Simulation summary

Within PET-MAD-S 1.6 (machine-learned potential), Li2ThGeSe4 [P2/m] is found to have a K0 of 41 GPa.
Within PBEsol, A15 V3Pd is found to have a K0 of 216 GPa.
Cd5HgS4Te2 [P3m1] was studied in Stillinger-Weber (force field), where its K0 equals 54 GPa.
Within PBEsol, YZrP2 [P4/mmm] is found to have a K0 of 118 GPa.
Within PET-OMAD-S (machine-learned potential), Au2SiSe3 [Cmc2_1] is found to have a K0 of 18 GPa.
Within PET-MAD-S 1.6 (machine-learned potential), Pd3In [P6_3/mmc] is found to have a K0 of 136 GPa.
CsHBrI [Pm] was studied in LDA, where its K0 equals 11 GPa.
Within LDA, VPd [P4/mmm] is found to have a K0 of 241 GPa.
Within GFN1-xTB (tight binding), W2TiS5Te [Cm] is found to have a K0 of 71 GPa.
Within MACE-MPA-0 (machine-learned potential), NbVSi [P4/nmm] is found to have a K0 of 147 GPa.
Sr2PtSe [P4/mmm] was studied in PET-MAD-S 1.6 (machine-learned potential), where its K0 equals 44 GPa.
W6RhNi [Pm-3] was studied in MACE-MPA-0 (machine-learned potential), where its K0 equals 286 GPa.
Within PBEsol, Pb5HgTe6 [C2/m] is found to have a K0 of 45 GPa.
Pb3S2BrCl [Cm] was studied in PET-OMAD-S (machine-learned potential), where its K0 equals 22 GPa.
KLaSn2O6 [C2/m] was studied in MACE-MPA-0 (machine-learned potential), where its K0 equals 81 GPa.
Within SevenNet-l3i5 (machine-learned potential), PdPbBr6 [R-3m] is found to have a K0 of 14 GPa.